[HISS] Ag1 Ba1 Na1 S2 Sn1 Te2 in C2 (remark: doubtful: it includes the strain energy of another functional's geometry): enthalpy of mixing ΔH_mix from the I-4 end members NaBaAgSnS4 and NaBaAgSnTe4 = 20.43 meV/atom